First-principles data

one N atom on free-standing pristine monolayer 1H-MoS2 by HSE06-D3(BJ) on r2SCAN+rVV10 geometries (remark: r2SCAN+rVV10 missed the one such barrier measured; bonds of the sheet break open; a trap on the path costs more to leave; the atom probably desorbs more easily than it passes; partly strain, at r2SCAN+rVV10's lattice constant) -> energy barrier for passing through the sheet from the landing site 1.22 eV